At the rev-vdW-DF2 level, the band of the bend of OH bonded to Si (mixed with the rock of CH3 bonded to Si; the lower in wavenumber of 2 such; one mode per cell) at the reacting site after the step O-H* + SiMe3(NMe2) → O-SiMe3* + HNMe2 on α-quartz SiO2(0001) with 9.7 geminal silanols per nm² (1.4 nm² cell) (remark: not checked against measurements; the product may have lower forms) shows an integrated IR absorption intensity per cell, polarised along the surface normal of 16 km/mol.
At the PBEsol ΔSCF on r2SCAN+rVV10 geometries level, an N atom (bonded to 2 C and Hf, and to Hf of the surface; one of 2 alike) of intact adsorbed Hf(NMe2)4 on fluorinated monoclinic HfO2(001), with 7.6 bridging F per nm² (coverage 0.95 per nm²) (remark: its lab check passed, but had no case like this; one of several forms of this termination; the surface is metastable, as it has a lower form) shows a N 1s core-level binding energy (CLBE, from the surface's pre-adsorption vacuum level, aligned to one measured peak) of 403.71 eV.